We ran HSE06 on ScGaAl2N4 (space group P-42m) and found that its calculated VBM–CBM gap is 4.29 eV. When AlB4N4P (space group R3m) is calculated with PBEsol (remark: without LO-TO splitting), the highest phonon wavenumber at q = 0 (without LO–TO splitting) is 1120 cm⁻¹. We ran r²SCAN on Ga3B2As4Sb (space group Cm) and found that its average of the 4 shortest interatomic distances from the B site is 2.216 angstrom. When Al2BPAs2 (space group P3m1) is calculated with HSE12s, the calculated VBM–CBM gap is 1.09 eV.